compound, system, method, separation of the closest atomic planes of layers 1 and 2 (numbered bottom to top) [Å], separation of the closest atomic planes of layers 2 and 3 (numbered bottom to top) [Å], separation of the closest atomic planes of layers 3 and 4 (numbered bottom to top) [Å], separation of the closest atomic planes of layers 4 and 5 (numbered bottom to top) [Å]
5-layer stack of MoS2 in AbA BcB CaC AbA CaC stacking, "anion positions in capital letters, lowest atomic plane first", r2SCAN+rVV10, 3.101, 3.093, 3.093, 3.101